With CCSD(T)//ωB97X-D3(BJ), we obtain for dissociative electron attachment to gas-phase Fe(PF3) giving Fe⁻ + PF3 (remark: not checked against measurements; a ground state's spin is unsure) a thermochemical threshold energy at 0 K of -0.08 eV.

With B3LYP-D4/C-PCM, we obtain for the aqueous cleavage of the Si-O bond of Si(OSiH3)2F-OSiH3 (a cluster model of SiO2) by H3PO4 (3 further explicit waters, etchant at 1 mol/L, associative path) (remark: this method missed its lab check) a Gibbs energy rise at 25 °C (between the two points that set ωB97M-V's barrier) of 56.5 kJ/mol.

With r2SCAN+rVV10, we obtain for the polar Pca2₁ phase of Hf0.5Zr0.5O2 with 6.25 cat.% Ga and compensating vacancies on 1.56% of O sites (in-plane cell vectors of the polar phase's (001) plane scaled by -3% biaxial strain, own orientation of lowest energy, one special quasi-random Hf15Zr15Ga2O63 cell) an effective coordination number of Ga of 5.1, a mean bond length of Ga of 1.967 Å, an effective coordination number of Hf of 6.7, a mean bond length of Hf of 2.120 Å, an effective coordination number of Zr of 6.5 and a mean bond length of Zr of 2.128 Å.

Calculations on an adlayer of Cp on Ru(10-11) (surface cell area 0.93 nm²) with rev-vdW-DF2 yield a work function (1.1 per nm²) of 4.37 eV, a mean Bader charge per adsorbate (1.1 per nm²) of -0.54 e, a work function (2.2 per nm²) of 3.98 eV, a mean Bader charge per adsorbate (2.2 per nm²) of -0.43 e, a work function (3.2 per nm²) of 3.71 eV and a mean Bader charge per adsorbate (3.2 per nm²) of -0.58 e.

Calculations on the gas-phase dissociative ionization e⁻ + YH(OEt)2 → Y(OEt)2⁺ + H + 2 e⁻ with r2SCAN-D4//ωB97X-D3(BJ) (remark: not checked against measurements) yield a thermochemical threshold energy at 0 K of 8.14 eV.

With CCSD(T)//ωB97X-D3(BJ), we obtain for gaseous IrO2Cl2 (name: dichlorodioxoiridium) (remark: not checked against measurements) an adiabatic ionization energy of 9.69 eV, a vertical electron affinity of 2.84 eV, an adiabatic electron affinity of 4.67 eV and an anion vertical detachment energy of 5.60 eV.

Calculations on an inhibitor layer of pyridine (bound by pyridine → pyridine*) on amorphous HfO2 with 6.7 OH per nm² (1.19 nm² cell) with rev-vdW-DF2//r2SCAN+rVV10 (remark: r2SCAN+rVV10 missed its lab check on layers' densities and losses; one more molecule would fit; one patch of a glass that a learned potential made; this layer may not form) yield a reaction energy per added molecule (from 0.8 to 1.7 per nm²) of -0.76 eV and a reaction energy per added molecule (from 1.7 to 2.5 per nm²) of -0.54 eV.

Calculations on the Σ59 (3 3 10)[1-10] symmetric tilt grain boundary in bcc Ta with PBEsol (remark: not checked against measurements; may depend on the cell's size) yield a work of separation of 4.60 J/m².

Calculations on Pd3Pb2Te2 (Pmmn) (r2SCAN structure, axes a < c < b) with r2SCAN + Boltzmann transport with a constant mean free path (remark: this method missed its lab check; the bands' parts of the mean Hall coefficient nearly cancel, so unequal scattering could change even its sign) yield an apparent carrier density from the size of the mean Hall coefficient at 295 K of 1.79 ×10²² cm⁻³ and a Hall mobility at 295 K per nm of mean free path of 1.02 cm²/(V s).

With ωB97M-V//r2SCAN+rVV10, we obtain for the etch reaction 1/2 Al2O3(s) + 3 Hacac(g) → Al(acac)3(g) + 1.5 H2O(g) of bulk Al2O3 (R-3c) (remark: only r2SCAN+rVV10 has a lab check's verdict) an overall reaction energy per atom removed of -0.37 eV.

With B2GP-PLYP-D3(BJ)//ωB97X-D3(BJ), we obtain for the gas-phase electron-impact dissociative ionization e + HfCl(OH)2 → Hf(OH)2⁺ + Cl + 2e (remark: not checked against measurements) a thermochemical threshold energy at 0 K of 11.67 eV.

With binary-encounter-Bethe (BEB) theory on Hartree-Fock orbitals with an ωB97M-V threshold, we obtain for gaseous IrCp(CO)(NMe3) (name: carbonyl(cyclopentadienyl)(trimethylamine)iridium) (remark: not checked against measurements; Hartree-Fock's electronic state may differ from DFT's) a peak total electron-impact ionization cross section of 30.7 Å² and an electron energy at the peak of the ionization cross section of 76 eV.